{"formula": "Al8C2S7O", "sg": "Cm, monoclinic", "case": "+0.75% (010) biaxial strain", "xc": "PBEsol", "atomic volume [Å3/atom]": 18.5}
{"formula": "Hg4SrAs2", "sg": "R-3m, rhombohedral", "xc": "LAK", "DOS within ~0.2 eV of EF [states/eV per atom]": 0.340}
{"formula": "magnesium gallium oxide", "sg": "Pnma, orthorhombic", "xc": "PBEsol", "conduction-band effective mass [m_0]": 0.26}
{"formula": "Ti2Zn3Al3", "sg": "Pmmm, orthorhombic", "xc": "r2SCAN", "atomic volume [Å3/atom]": 14.9}
{"formula": "CdHgZnTe3", "sg": "P3m1, trigonal", "xc": "Stillinger-Weber (force field)", "atomic volume [Å3/atom]": 31.9}
{"formula": "Ta7Co", "sg": "I4/mmm, tetragonal", "xc": "HSE06", "remark": "doubtful: it includes the strain energy of another functional's geometry", "formation energy per atom [eV per atom]": -0.03}
{"formula": "CsRbNbCl4Br2", "sg": "I-4m2", "case": "+3% uniaxial strain along [001], other dimensions held", "xc": "r2SCAN", "calculated band gap Eg [eV]": 0.00}
{"formula": "Cd5Zn2S6Se", "sg": "R3m", "xc": "LDA", "calculated Eg (direct) [eV]": 1.217}
{"formula": "C10H9N3", "sg": "P-1, triclinic", "case": "1.5 GPa", "xc": "r2SCAN+rVV10", "calculated Eg (direct) [eV]": 2.820}
{"formula": "CaLaZn", "sg": "I4mm, tetragonal", "xc": "PBEsol", "cell parameter a [Å]": 3.608, "cell length c [Å]": 13.36, "ρ [g/cm³]": 4.667, "mean nearest-neighbour distance [Å]": 3.129}
{"formula": "NbSn2S5Se", "sg": "P3m1", "case": "-2.25% uniaxial strain along [11-20]", "xc": "HSE06", "calculated band gap Eg [eV]": 0.00}
{"formula": "Fe5Ga2Si", "sg": "I4/mmm, tetragonal", "case": "+0.75% (001) biaxial strain", "xc": "r2SCAN", "magnetic moment per atom [μ_B/atom]": 1.22}
{"formula": "Cu3AuPd6", "sg": "C2", "xc": "PBEsol", "atomic volume [Å3/atom]": 13.9}
{"formula": "Mg3HgSe2Te2", "sg": "Amm2, orthorhombic", "xc": "GAM", "median photon energy hν for optical transitions [eV]": 4.831}
{"formula": "lithium nickel dioxide", "sg": "I4_1/amd, tetragonal", "xc": "MACE-MPA-0 (machine-learned potential)", "atomic volume [Å3/atom]": 8.8}
{"formula": "YPd2Al3", "sg": "P6/mmm, hexagonal", "xc": "HSE06", "remark": "without LO-TO splitting", "ω_max(Γ) [1/cm]": 444}
{"formula": "Sc4CoGa3", "sg": "Pmm2", "xc": "PET-OMat-S (machine-learned potential)", "Hill-averaged shear modulus GH [GPa]": 36.83, "Hill-averaged Young's modulus [GPa]": 95.54, "Hill-averaged Poisson ratio": 0.297, "longitudinal sound speed in the polycrystalline material [km s⁻¹]": 5.081, "shear sound speed (polycrystalline) [km s⁻¹]": 2.731, "Debye temperature from elastic wave velocities [K]": 341.3}
{"formula": "RuPt2AgCu4", "sg": "R-3m, rhombohedral", "xc": "r2SCAN", "ρ [g/cm³]": 13.12, "mean nearest-neighbour distance [Å]": 2.575, "cell parameter a [Å]": 4.244, "cell length c [Å]": 20.77, "mean Pt-site bond distance (CN = 14) [Å]": 2.771}
{"formula": "VPbO2", "sg": "R-3m, rhombohedral", "case": "all spins aligned parallel", "xc": "PBEsol", "cell parameter a [Å]": 3.086, "cell length c [Å]": 20.68, "ρ [g/cm³]": 8.473, "mean nearest-neighbour distance [Å]": 2.139}
{"formula": "MnRh2WO8", "sg": "Cmmm, orthorhombic", "case": "-3.6% biaxial (100) strain at constant perpendicular cell length", "xc": "PBEsol", "remark": "doubtful", "elastic strain energy [meV per atom]": 62.16, "avg. in-plane stress (+ = tension) [GPa]": -28.62}
{"formula": "MnCo3", "sg": "P6_3/mmc, hexagonal", "case": "-2% (0001) biaxial strain", "xc": "MEAM (force field)", "atomic volume [Å3/atom]": 10.9}
{"formula": "Nb2NiAl3", "sg": "P6_3/mmc, hexagonal", "xc": "rSCAN", "DOS within ~0.4 eV of EF [states/eV per atom]": 0.463}
{"formula": "Ag2HgGeSe4", "sg": "Pmn2_1, orthorhombic", "xc": "PBEsol", "calculated band gap Eg [eV]": 0.00}
{"formula": "Mg4Ta2Pd3Ir3", "sg": "P4/mmm", "xc": "r2SCAN", "DOS within ~0.4 eV of EF [states/eV per atom]": 0.515}